Simulation summary

Within r2SCAN+U+rVV10, NiNbF8 (P-1) (remark: the magnetic order is undecided) is found to have a largest atomic magnetic moment of 0.97 μ_B and a μ_0M_s of 0.09 T. YOsO4 (P21) was studied in HSE06, where its largest atomic magnetic moment equals 1.25 μ_B, its μ_0M_s equals 0.00 T and its magnetic energy difference ΔE = E_other − EFM (lowest-energy other order) equals -195 meV per magnetic atom.